First-principles data

a-ZrO2-TeO2 (molar ratio 13:87) | r2SCAN+rVV10 (remark: a learned potential made the glass) | density 5.430 g/cm³ | Young's modulus 44.9 GPa | mean coordination of the cations 4.28 | mean bond length 1.993 Å | formation energy -1.42 eV/atom
a-SiO2-P2O5-La2O3 (molar ratio 87.6:6.7:5.6) | r2SCAN+rVV10 (remark: a learned potential made the glass) | density 2.671 g/cm³ | Young's modulus 61.9 GPa | mean coordination of the cations 4.21 | mean bond length 1.730 Å | formation energy -2.96 eV/atom
a-Se55Ge25As14Te6 | r2SCAN+rVV10 (remark: a learned potential made the glass) | density 4.426 g/cm³ | Young's modulus 17.8 GPa | mean coordination 2.64 | mean bond length 2.422 Å | formation energy -0.127 eV/atom
a-HfO2-PbO (molar ratio 50:50) | r2SCAN+rVV10 (remark: a learned potential made the glass) | density 8.740 g/cm³ | Young's modulus 58.5 GPa | mean coordination of the cations 5.32 | mean bond length 2.237 Å | formation energy -2.70 eV/atom